{"formula": "Pb3S2Se", "sg": "C2/c", "case": "(010) surface, 19.0 Å film", "xc": "optB86b-vdW", "remark": "doubtful: it includes the strain energy of another functional's geometry", "surface energy [J/m²]": 0.6}
{"formula": "Ti4Al5", "sg": "I4/mmm", "case": "(110) surface, 12.2 Å film", "xc": "OFR2", "work function [eV]": 4.4}
{"formula": "CoAuAgSn2", "sg": "P3m1, no. 156", "case": "neutral Au-site vacancy, 30-atom cell", "xc": "r²SCAN", "remark": "doubtful", "mean outward shift of the defect site's first shell of neighbours [Å]": -0.033, "largest shift of a host atom [Å]": 0.123}
{"formula": "CuAl7", "sg": "P4/mmm", "case": "Mn substituting for Cu, 1 in 8", "xc": "r²SCAN", "substitution energy [eV]": -0.5}
{"formula": "CaCuF5", "sg": "C2/c, no. 15", "xc": "r²SCAN", "remark": "not the ground state", "calculated widest gap near the Fermi level [eV]": 5.124}
{"formula": "(11-20)-oriented Ba2AgCu surface", "sg": "R3m, no. 160", "case": "4.6 Å film", "xc": "HSE", "remark": "doubtful: it includes the strain energy of another functional's geometry", "surface energy [J/m²]": 0.5}
{"formula": "RbKMgH4", "sg": "I4mm, no. 107", "xc": "PET-MAD-S 1.6 (machine-learned potential)", "remark": "without LO-TO splitting", "top optical phonon [cm⁻¹]": 1083}
{"formula": "InTaO4 (indium tantalate)", "sg": "C2/m, no. 12", "xc": "r²SCAN", "lattice constant a [Å]": 13.28, "lattice constant b [Å]": 3.895, "lattice constant c [Å]": 6.963, "density [g/cm³]": 6.955, "mean distance to the nearest neighbour [Å]": 1.949, "β of the conventional cell [°]": 107.5}